{"compound": "BaSr2Zr3O9", "space_group": "P4/mmm", "method": "DFT (PBEsol)", "density [g/cm³]": 5.645, "mean distance to the nearest neighbour [Å]": 2.240, "lattice constant a [Å]": 4.153, "lattice constant c [Å]": 12.46, "mean distance from the Zr site to its 6 nearest neighbours [Å]": 2.076}